Compound & System & Method & Remark & Result \\
\hline
a-SiO$_{2}$ with a free-OH surface coverage of 1.4 groups/nm² & etch step (*O)3Si(OH) + HF(g) + H2O(g) → (*O)3SiF + H2O(g) + H2O(g) (HF replacing OH, with H2O as the proton's relay), at the Si that starts bonded to O at 1.62, O at 1.64, O at 1.64 and O at 1.66 Å, whose 1.62 Å bond breaks, 1.45 nm² cell & r2SCAN+rVV10 & this method missed its lab check on barriers; one patch of a glass that a learned potential made; one site of one small amorphous model; other bonds change too; the surface is metastable, as it has a lower form & transition-state energy (relative to the separated reactants) -0.54 eV; reverse barrier (from the adsorbed products) 0.76 eV; overall barrier (largest rise from any state to a later one, desorption included) 0.88 eV \\
clean (0001) facet of Ru & reaction Ru(dmbd)(CO)3 → Ru(dmbd)(CO)2* + CO* (Ru(dmbd)(CO)3 = tricarbonyl(2,3-dimethylbutadiene)ruthenium) at a full inhibitor layer of trimethoxy(propyl)silane (bound by Si(nPr)(OMe)3 → SiC6H15O3* + ½ H2; 1.9 per nm²), 1.57 nm² cell & rev-vdW-DF2//r2SCAN+rVV10 & not checked against measurements; from a constrained structure, not a true saddle; the inhibitors move aside, over an unknown barrier; the top may be a constrained point on the way into the layer & transition-state energy (relative to the separated reactants) 2.70 eV \\
amorphous Si3N4 with 4.3 NH2 and 4.3 NH per nm² & reaction Ru(PhEt)(Et-chd) → Ru(PhEt)* + Et-chd (Ru(PhEt)(Et-chd) = (1-ethyl-1,4-cyclohexadiene)(ethylbenzene)ruthenium), 1.16 nm² cell & rev-vdW-DF2//r2SCAN+rVV10 & r2SCAN+rVV10 missed its lab check on barriers; a lower path may exist; an approximate top, which may be no true saddle; its edge-sharing tetrahedra may be unusually reactive; one patch of a glass that a learned potential made; the slab has a lower form & transition-state energy (relative to the separated reactants) 1.50 eV \\
clean (110) facet of W & reaction Hf(NEtMe)4 → C12H31HfN4* + H* (by C-H scission; Hf(NEtMe)4 = tetrakis(ethylmethylamido)hafnium) at a full inhibitor layer of butanethiol (bound by BuSH → C4H9* + S* + ½ H2; 2.7 per nm²), less one molecule per cell,, 1.48 nm² cell & rev-vdW-DF2//r2SCAN+rVV10 & not checked against measurements & transition-state energy (relative to the separated reactants) -0.58 eV; activation barrier (from the adsorbed state) 0.48 eV; shift of the transition-state energy by the inhibitor (inhibited less uninhibited surface, each at its best site) 2.25 eV \\
amorphous Al2O3 with 7.2 OH per nm² & reaction O-[C3H9Si]* + WCl5 → O-WCl4* + [C3H9Si]Cl at a full inhibitor layer of (dimethylamino)trimethylsilane (bound by SiMe3(NMe2) + H* → SiC3H9* + C2H7N; 2.7 per nm²), 1.11 nm² cell & HSE06-D3(BJ)//r2SCAN+rVV10 & not checked against measurements; one patch of a glass that a learned potential made; the slab has a lower form & transition-state energy (relative to the separated reactants) 0.41 eV; activation barrier (from the adsorbed state) 1.28 eV; reaction energy (from the separated reactants to the adsorbed products) -1.27 eV; reaction energy (from the separated reactants to the separated products) -0.94 eV \\
a-HfO$_{2}$ with a surface OH coverage of 6.7 per nm² & reaction [C6H5N]H* + HfCp2Me2 → [C6H5N]Hf(C5H5)2Me* + CH4 (HfCp2Me2 = bis(cyclopentadienyl)dimethylhafnium) at a full inhibitor layer of aniline (bound by aniline + OH* → C6H6N* + H2O; 4.2 per nm²), less one molecule per cell,, 1.19 nm² cell & ωB97M-V//r2SCAN+rVV10 & not checked against measurements; one patch of a glass that a learned potential made & transition-state energy (relative to the separated reactants) 0.77 eV; activation barrier (from the adsorbed state) 1.69 eV; reaction energy (from the separated reactants to the adsorbed products) -0.34 eV; reaction energy (from the separated reactants to the separated products) -1.04 eV \\
clean (111) facet of Cu & reaction [C2H3O2]* + Ta(NMe2)5 → NMe2* + [C2H3O2]Ta(NMe2)4* (Ta(NMe2)5 = pentakis(dimethylamido)tantalum) at a full inhibitor layer of acetic acid (bound by AcOH → C2H3O2* + ½ H2; 6.7 per nm²), less one molecule per cell,, 1.48 nm² cell & r2SCAN+rVV10 & not checked against measurements; a surface atom is drawn up, over an unknown barrier; from a constrained structure, not a true saddle; the constraint may raise the top & transition-state energy (relative to the separated reactants) 1.00 eV; activation barrier (from the adsorbed state) 1.86 eV \\
clean TiN (100) facet & reaction [C4H9S]* + HfCl4 → Cl* + [C4H9S]HfCl3 at a full inhibitor layer of butanethiol (bound by BuSH → C4H9S* + ½ H2; 5.6 per nm²), 1.78 nm² cell & rev-vdW-DF2//r2SCAN+rVV10 & not checked against measurements; from a constrained structure, not a true saddle; the reference layer relaxed to a lower form; the top may be a constrained point on the way into the layer & transition-state energy (relative to the separated reactants) 2.59 eV \\